DFT results

formula & space group & case & theory & remark & result \\
\hline
the gas-phase dissociative electron attachment e⁻ + Ir(C5Me5)(CO) → Ir(C5Me5)⁻ + CO & - & - & ωB97M-V//ωB97X-D3(BJ) & not checked against measurements; far from the other functionals; a ground state's spin is unsure & thermochemical threshold energy at 0 K 1.89 eV \\
amorphous In-Ga-Zn oxide (In:Ga:Zn = 3:1:1) & - & O atom (bonded to 3 In; 2.83 Å from the defect) at an O vacancy holding one H (charge +1; as H on metal; the missing O was bonded to 2 In, 1 Ga and 1 Zn; nearest metals Ga at 1.9 Å, In at 2.4 Å, In at 2.5 Å, Zn at 2.6 Å and In at 3.4 Å) & HSE06 on r2SCAN geometries & such values missed their lab check; a learned potential made the glass & quadrupole coupling C_Q of ¹⁷O 5.93 MHz \\
monoclinic ZrO2 & P21/c & interstitial Li & DD-RSH-CAM & this charge state isn't settled & distance from the Li atom to its nearest neighbour, O (charge +1) 1.78 Å; distance from the Li atom to its nearest neighbour, O (charge -1) 1.80 Å \\
previously adsorbate-free (10$\bar{1}$0) face of AlN loaded with 9.7 HBr per square nanometer & - & reaction HBr(g) → HBr(surface, split or whole), 0.93 nm² cell & r2SCAN+rVV10 & not checked against measurements; a rebuilt layer, which a real surface needn't reach & mean reaction energy (from zero up to this coverage) -2.30 eV; mean reaction energy (from 6.5 per nm² up to this coverage) -0.76 eV \\
the gas-phase reaction WO2Br2 → WO2Br + Br & - & - & r2SCAN+rVV10//PBE0-D3(BJ) & not checked against measurements & reaction enthalpy at 298 K 395.4 kJ/mol \\
electron-attachment-induced fragmentation of gaseous Zn(SiH$_{3}$) into SiH$_{3}$⁻ and a neutral zinc atom & - & - & r2SCAN-D4//ωB97X-D3(BJ) & not checked against measurements & thermochemical threshold energy at 0 K -0.58 eV \\
gaseous CHCCHCO & - & - & PBE0-D3(BJ) & - & shortest C-H distance 1.060 Å; longest C-H distance 1.08 Å; shortest C-C distance 1.200 Å; longest C-C distance 1.41 Å; C-O distance 1.15 Å \\
the gas-phase dissociative electron attachment e⁻ + SbCl2(SH) → SbCl(SH)⁻ + Cl & - & - & B2GP-PLYP-D3(BJ)//ωB97X-D3(BJ) & not checked against measurements & thermochemical threshold energy at 0 K 1.46 eV \\
RhCl₂⁺ formation from gaseous RhCl₃⁺ by neutral loss of Cl & - & - & ωB97M-V//ωB97X-D3(BJ) & not checked against measurements; a ground state's spin is unsure & dissociation energy at 0 K 1.97 eV \\
thermal ALD of Al3Ti on Al-terminated Al3Ti(110) from TiF4, then AlH3(N(CH3)3) & - & doses: 10 Pa for 2 s then 100 Pa for 10 s, with 5 s purges & a mean-field microkinetic model on optB88-vdW//rev-vdW-DF2 (worse than guessing on published processes) & this model missed its lab check; some by-products' volatility is assumed; saturation is unsure, as dense layers rebuild the surface; the cycles deposit an excess of the co-reactant's metal, off the film's composition, with solid AlN favoured; the co-reactant alone keeps depositing its own metal; the outcome rests on a by-product's vapour pressure, which is very unsure & net Al growth per cycle (300 °C) 1.2e+07 atoms/nm²; net Ti growth per cycle (300 °C) 5.9 atoms/nm² \\
α-quartz silicon dioxide & P3$_{2}$21 & substitutional beryllium on the silicon site, in its lowest form at each charge & DFT (r2SCAN) & not checked against measurements & relaxation volume (charge -2, Fermi level at the valence band top) -2.3 Å³; relaxation volume (charge -2, Fermi level at the conduction band bottom) -32.1 Å³; slope of the formation energy with tensile biaxial strain in the (001) plane (charge -2, Fermi level at the valence band top) -7 meV/%; slope of the formation energy with tensile strain under uniaxial stress along [100] (charge -2, Fermi level at the valence band top) -3 meV/% \\
the gas-phase oxidative addition RhH(CO)3 + HI → RhH2I(CO)3 & - & - & ωB97X-D3(BJ) & - & transition-state entropy at 298 K and 1 bar (relative to the separated reactants, singlet path) -137.3 J/(mol K); zero-point contribution to the transition-state enthalpy (relative to the separated reactants, singlet path) 3.7 kJ/mol \\